{"formula": "HfGe2Si3N8", "sg": "#5", "case": "ε_biax = -1% in the (001) plane", "xc": "DFT (r2SCAN)", "CBM effective mass [mₑ]": 0.45}
{"formula": "kappa-phase CoMo4Zr9", "xc": "DFT-PBE", "largest local spin magnetic moment μ_spin [Bohr magnetons]": 0.000}